{"formula": "the reaction HCOOH* → CHOH* + O* on Ru(0001) precovered with 3.1 Me-amd per nm²", "case": "1.59 nm² cell, Me-amd: N,N'-dimethylacetamidinate", "xc": "r²SCAN+rVV10//rev-vdW-DF2", "remark": "the same calculation in rev-vdW-DF2 missed its lab check on clean surfaces' barriers; it binds differently on the clean surface; the clean surface's cell may differ in width", "TS energy shift, covered minus clean surface, gas-referenced [eV]": 0.68}
{"formula": "m-hafnium dioxide", "case": "Ta_Hf-Ba_Hf, M_tot = 1 μ_B at q = +2, M_tot = 0 μ_B at q = +1", "xc": "DD-r²SCAN", "remark": "the host itself traps this carrier about as well", "(1+/2+) charge transition level above the VBM [eV]": 1.00, "(1+/2+) charge transition level below the CBM [eV]": 5.58}
{"formula": "α-germanium", "case": "S_Ge-In_Ge, charge-state-specific ground-state geometry", "xc": "DD-r²SCAN", "lowest of the three principal elastic dipole components, charge -1, Fermi level pinned to the VBM (positive = lattice dilation) [eV]": 0.4, "middle of the three eigenvalues of the elastic dipole P, charge state q = -1, Fermi level pinned at the VBM, P > 0 for expansion [eV]": 3.0, "P_max(q = -1, E_F = E_VBM), largest eigenvalue of the elastic dipole tensor (positive = expansion) [eV]": 14.6}
{"formula": "diamond cubic elemental silicon", "case": "Mnᵢ-Ga_Si, charge 0, spin 2, about Cs symmetry, nucleus: Si with 4 Si at 2.36 to 2.42 Å and 1 Mn at 2.74 Å, 2.74 Å from the atom with the most spin", "xc": "DD-PBE0 on HSE06 geometries", "net spin within the atom's Voronoi cell [electrons]": 0.028}
{"formula": "β-Si3N4", "sg": "P63/m", "case": "Se on N's site, charge -2, spin 1/2, on the N site with 3 Si at a mean 1.74 Å, about C1 symmetry, nucleus: Si with 4 N at 1.69 to 1.75 Å, 5.53 Å from the atom with the most spin", "xc": "r²SCAN on HSE06 geometries", "remark": "this charge is never the stable one", "net spin within the atom's Voronoi cell [electrons]": 0.005}
{"formula": "4H-carborundum", "case": "Si_C-Ga_Si, 4H polytype, charge 0, spin 1/2, on the hexagonal site of Si and the quasi-cubic site of C, about Cs symmetry, nucleus: C with 3 Si at 1.85 to 1.86 Å and 1 Ga at 1.95 Å, 3.28 Å from the atom with the most spin", "xc": "DFT-HSE06", "smallest-magnitude principal value of the ¹³C hyperfine tensor [MHz]": 1.34, "intermediate-magnitude principal value of the ¹³C hyperfine tensor [MHz]": 1.65, "largest-magnitude principal value of the ¹³C hyperfine tensor [MHz]": 15.4, "part of the ¹³C hyperfine constant a_iso due to core-electron spin polarization [MHz]": -4.60}
{"formula": "Si at the Ta Σ3 (111) symmetric tilt GB with [1-10] tilt axis (bcc)", "case": "one segregated atom for every 0.76 nm² of boundary", "xc": "DFT-PBEsol", "remark": "only its sign in r2SCAN was checked against measurements", "solute-induced change in the work of separation per solute atom in the Rice-Wang model, lowest-energy site on either fracture surface (negative = embrittling) [eV]": 0.16}
{"formula": "amorphous In-Zn-O with In:Zn = 1:3", "case": "O atom (bonded to 2 In and 2 Zn at 1.89 to 2.43 Å), undefected host, quenched structure no. 7", "xc": "DFT-r2SCAN", "remark": "such values missed their lab check; a learned potential made the glass", "¹⁷O quadrupole coupling C_Q (eQV_zz/h) [MHz]": 3.49, "EFG tensor asymmetry": 0.52}
{"formula": "reaction Ti(N(CH3)2)3(Cp)* → Ti(N(CH3)2)3* + (Cp)* on Si-terminated C54-TiSi2(111) precovered with 7.7 CH3 per nm²", "case": "surface cell area 1.82 nm²", "xc": "RPBE//rev-vdW-DF2", "remark": "the surface itself rearranges; only an estimate, as no saddle converged; it binds differently on the clean surface", "TS energy shift, covered minus clean surface, gas-referenced [eV]": 1.17}
{"formula": "the reaction Ir(C2H4)(Cp)* → Ir(C2H4)* + (Cp)* on Ir(100)", "xc": "r²SCAN+rVV10//rev-vdW-DF2", "remark": "the same calculation in rev-vdW-DF2 missed its lab check; an adsorbate's ring lies on the surface, and has nearly left its metal", "activation energy from the adsorbed reactant [eV]": 0.65}
{"formula": "pristine (110) facet of Cu", "case": "ordered monolayer of the carboxylic acid C13H26O2 (R-COOH → RCOO* + ½ H2, R = dodecyl)", "xc": "optB88-vdW on rev-vdW-DF2 geometries", "remark": "not checked against measurements; a thicker slab binds a little more weakly; a small difference, which magnifies errors", "differential reaction energy per molecule from 3.72 to 4.46 molecules/nm² (negative = favorable) [eV]": -2.8, "differential reaction energy per molecule from 4.46 to 5.58 molecules/nm² (negative = favorable) [eV]": -2.5}
{"formula": "amorphous form of InGaZnO₄", "case": "O atom (bonded to 1 In and 2 Ga; 2.75 Å from the defect) at an O vacancy (charge +2; the missing O was bonded to 1 In, 1 Ga and 2 Zn; nearest metals Zn at 1.9 Å, Ga at 2.0 Å, Zn at 2.4 Å, In at 2.5 Å and Ga at 3.2 Å)", "xc": "LAK on r²SCAN geometries", "remark": "such values missed their lab check; a learned potential made the glass", "¹⁷O quadrupole coupling C_Q (eQV_zz/h) [MHz]": 4.97}
{"formula": "AlH(CH3) adsorbed on Al-terminated RuAl(100) precovered with 1.9 dmbd per nm²", "case": "1.61 nm² cell, dmbd: 2,3-dimethylbutadiene", "xc": "r²SCAN+rVV10//rev-vdW-DF2", "remark": "the same calculation in rev-vdW-DF2 missed its lab check on clean surfaces; the program warned about an electronic state; the clean surface's cell may differ in width", "adsorption energy relative to that on the clean surface (positive = destabilized) [eV]": -0.45}
{"formula": "HCl-modified (2.8 nm⁻²) reconstructed a-SiO₂ surface with free OH", "case": "recoil ejection of HCl from the surface, non-covalently held HCl, kicked as one body along the outward normal with 0.7143 eV, Cl depth 1.35 Å from the topmost atom, 1.45 nm² cell, 0 K, one trajectory", "xc": "r²SCAN molecular dynamics", "remark": "a learned potential made the glass", "force on HCl at 230.8 fs (positive back toward the surface) [eV/Å]": 0.11, "force on HCl at 278.8 fs (positive back toward the surface) [eV/Å]": 0.10, "force on HCl at 334.3 fs (positive back toward the surface) [eV/Å]": 0.07}
{"formula": "a-In–Ga–Zn–O with cation ratio In:Ga:Zn = 2:1:3", "case": "Zn atom (bonded to 4 O; 3.25 Å from the defect) at interstitial H (charge -1; as a hydroxyl; nearest metals Zn at 2.4 Å, Ga at 2.4 Å, Zn at 2.4 Å, Zn at 2.7 Å and Ga at 3.1 Å)", "xc": "HSE06 on r²SCAN geometries", "remark": "such values missed their lab check; a learned potential made the glass; it may ionize in a larger cell; metals trap two of the electrons, and in HSE06 such forms are almost never as stable as charge +1", "⁶⁷Zn C_Q [MHz]": 25.3}
{"formula": "Mg in place of one N atom 4.8 Å below the N-terminated ε-TaN(10-11) surface", "xc": "rev-vdW-DF2", "remark": "metastable, as a structure with a displaced host atom lies over 1 eV lower", "height of Mg relative to the top atomic plane of the clean surface [Å]": -4.36, "Mg displacement from the ideal lattice site [Å]": 0.72, "Mg–N NN distance [Å]": 2.26, "Mg–Ta NN distance [Å]": 2.34, "atoms-in-molecules (AIM) charge of magnesium [e]": 1.27, "maximum relaxation distance of any host atom [Å]": 0.59}
{"formula": "GaN(0001), with OH on three in four of the top Ga atoms and H2O on the rest", "case": "etch step *Ga + *OH + HBr(g) → *Ga-Br + H2O(g) (HBr turning OH into H2O), 1.05 nm² cell", "xc": "HSE06-D3(BJ)//r²SCAN+rVV10", "remark": "not checked against measurements; a higher saddle may lie on the way; other bonds change too; the polar slab has an unscreened field; the saddle covers only a later part of the step; the saddle may be that of another motion; the surface is metastable, as it has a lower form", "energy barrier from the start of the reaction path [eV]": 0.29, "transition state energy with respect to the separated reactants [eV]": -0.68}
{"formula": "beta-gallia", "case": "Mg_Ga-Ca_Ga, charge-state-specific ground-state geometry", "xc": "DFT-r2SCAN", "remark": "the pair may not be bound; not checked against measurements", "lowest of the three principal elastic dipole components, charge -2, Fermi level pinned to the VBM (positive = lattice dilation) [eV]": 16.0, "middle of the three eigenvalues of the elastic dipole P, charge state q = -2, Fermi level pinned at the VBM, P > 0 for expansion [eV]": 18.3, "P_max(q = -2, E_F = E_VBM), largest eigenvalue of the elastic dipole tensor (positive = expansion) [eV]": 21.8}
{"formula": "N₂H₄* → 2 NH₂* on C₆H₆-precovered Mo(110) (1.7 C₆H₆/nm²)", "case": "surface cell area 1.75 nm²", "xc": "harmonic transition-state theory on RPBE//rev-vdW-DF2", "remark": "any barrier to entering the layer is left out", "common logarithm of the reaction probability per surface collision from the gas phase at 300 °C, layer blocking not included": -1.8}
{"formula": "Ni₃Sn₄", "sg": "C2/m", "case": "Ni₃Sn₄ structure type (b < c < a, β = 105°), uniaxial-stress tensile loading along [001]", "xc": "DFT-r2SCAN", "σ_true (tension, ε = 11.2%) [GPa]": 7.46, "σ_true (tension, ε = 12.5%) [GPa]": 0.87}
{"formula": "N vacancy with added F near the SiO₂/GaN(1-100) interface", "case": "GaN side of interface 1, d = 0.5 Å", "xc": "DFT-r2SCAN", "remark": "one site in one model; includes a wider rearrangement of the stack; not checked against measurements", "energy released on binding a free F atom, with the defect in charge state +2 both before and after [eV]": 4.67, "energy released on binding a free F atom, with the defect in charge state +1 both before and after [eV]": 4.21, "energy released on binding a free F atom with the Fermi level in the middle of the GaN band gap [eV]": 4.32}
{"formula": "SiH₂Cl₂* → SiHCl₂* + H* on NiSi(111) (Ni/Si-terminated) with 0.6 nm⁻² of preadsorbed 1,4-diisopropyl-1,4-diazabutadiene", "case": "1.54 nm² cell, iPr-dad: 1,4-diisopropyl-1,4-diazabutadiene", "xc": "r²SCAN+rVV10//rev-vdW-DF2", "remark": "the same calculation in rev-vdW-DF2 missed its lab check on clean surfaces' barriers; the clean surface's cell may differ in width; it binds differently on the clean surface", "TS energy shift, covered minus clean surface, gas-referenced [eV]": 0.11}
{"formula": "SiHCl₃(ads) → SiCl₃(ads) + H(ads) on NiSi₂(111) (Si termination, Si precoverage 15.6 nm⁻²)", "case": "surface cell area 1.15 nm²", "xc": "optB88-vdW//rev-vdW-DF2", "remark": "the same calculation in rev-vdW-DF2 missed its lab check on clean surfaces' barriers", "activation energy from the adsorbed reactant [eV]": 0.75, "saddle-point energy with respect to the gaseous reactant [eV]": 0.30, "TS energy shift, covered minus clean surface, gas-referenced [eV]": 0.25}
{"formula": "amorphous Si₂N₂O surface bearing 1.7 NH₂ groups, 3.4 OH groups and 3.4 NH groups per square nanometer", "case": "etch step (*NH)2(*O)Si(OH) + HF(g) + HF(g) → (*NH)2SiF(OH) + *OH + HF(g) (HF breaking the Si-O back bond, with a second HF as the proton's relay), at the Si atom initially bonded to two O (1.62, 1.66 Å) and two N (1.70, 1.73 Å), 1.66 Å bond cleaved, 1.18 nm² surface cell", "xc": "transition-state theory on RPBE//r²SCAN+rVV10", "remark": "r2SCAN+rVV10 missed its lab check on barriers; a higher saddle may lie on the way; a lower path may exist; its edge-sharing tetrahedra may be unusually reactive; one patch of a glass that a learned potential made; one site of one small amorphous model; the surface is metastable, as it has a lower form", "log10 of the forward rate constant (s⁻¹) at 25 °C, starting from the adsorbed reactant": -38.8, "log10 of the forward rate constant (s⁻¹) at 250 °C, starting from the adsorbed reactant": -16.7, "log10 of the forward rate constant (s⁻¹) at 600 °C, starting from the adsorbed reactant": -5.0}
{"formula": "anatase titanium(IV) oxide", "sg": "I4₁/amd", "case": "point defect Va_Ti, M_tot = 1 μ_B at q = -3, M_tot = 0 μ_B at q = -4", "xc": "DD-r²SCAN", "remark": "one charge is never the lowest (negative U)", "generalized coordinate change ΔQ, charge states -3/-4 [amu^½ Å]": 2.33, "maximum atomic displacement between charge states -3 and -4 [Å]": 0.19}
{"formula": "NiCp(NO) adsorbed on Al/Ni-terminated NiAl(110) precovered with 6.4 CH3 per nm²", "case": "surface cell area 0.94 nm²", "xc": "rev-vdW-DF2", "net Bader charge of the adsorbate [e]": -1.68, "adsorption-induced work function change [eV]": 0.18, "highest harmonic vibrational frequency of the adsorbate [cm⁻¹]": 3160}
{"formula": "tungsten mononitride (WN)", "sg": "Pm-3m", "case": "point defect Sb_N", "xc": "RPBE on r²SCAN geometries", "remark": "not checked against measurements", "solution energy of Sb relative to bulk Sb and N₂ [eV]": 6.86}
{"formula": "a-In–Ga–Zn–O with cation ratio In:Ga:Zn = 5:1:6", "case": "O atom (bonded to 2 In and 2 Zn at 2.00 to 2.35 Å), undefected host, quenched structure no. 5", "xc": "HSE06 on r²SCAN geometries", "remark": "such values missed their lab check; a learned potential made the glass", "¹⁷O quadrupole coupling C_Q (eQV_zz/h) [MHz]": 3.87}
{"formula": "polar orthorhombic (Pca21) ZrO2 with Ga on 6.25% of the cation sites and compensating vacancies on 1.56% of the O sites", "case": "(001) film at +3% biaxial strain, one quasi-random Zr30Ga2O63 cell, uniform polarization reversal with oxygen crossing the cation planes, through Pbcm", "xc": "DFT-PBEsol", "remark": "the same calculation in r2SCAN+rVV10 missed its lab check; the polar phase is strongly distorted; real films switch at far lower fields", "intrinsic coercive field from max. dE/dP along the path, forward switching [MV/cm]": 16.5, "theoretical intrinsic coercivity from the steepest slope of the polarization-reversal path, backward [MV/cm]": 15.1}
{"formula": "Cl_O in amorphous In-Ga oxide (In:Ga = 2:1)", "case": "relative to half a molecule each of Cl₂ and O₂, electron chemical potential at the CBM, O site with original nearest neighbours Ga at 1.87, 1.89 Å and In at 2.41, 2.47 Å", "xc": "DD-PBE0", "remark": "a learned potential made the glass; not checked against measurements; one site in one model; includes a lasting rearrangement of the glass", "energy required to form the defect in charge state +1 [eV]": 2.22}
{"formula": "isolated Na adatom on Al(111)", "xc": "transition-state theory on PBEsol with r²SCAN+rVV10's prefactor", "remark": "the same calculation in r2SCAN+rVV10 missed its lab check on barriers; only a scale, as the barrier is under 3 kT", "hopping rate per path in the easiest direction at 25 °C [s⁻¹]": 7.2e+11, "hopping rate per path in the easiest direction at 100 °C [s⁻¹]": 7.8e+11, "hopping rate per path in the easiest direction at 250 °C [s⁻¹]": 8.5e+11, "hopping rate per path in the easiest direction at 400 °C [s⁻¹]": 9e+11}
{"formula": "platinum dialuminide (PtAl₂)", "sg": "Fm-3m", "case": "Y dissolved, chemical potentials bounded by the elemental phases or spontaneous vacancy formation, competing compounds not considered", "xc": "optB86b-vdW on r²SCAN geometries", "remark": "the same calculation in r2SCAN missed its lab check; may not be converged with the cell's size; this route is in doubt", "activation energy for Al-vacancy-mediated diffusion at equilibrium under Pt-rich conditions, referenced to the most stable site [eV]": 1.38, "activation energy for Al-vacancy-mediated diffusion at equilibrium under Al-rich conditions, referenced to the most stable site [eV]": 2.71}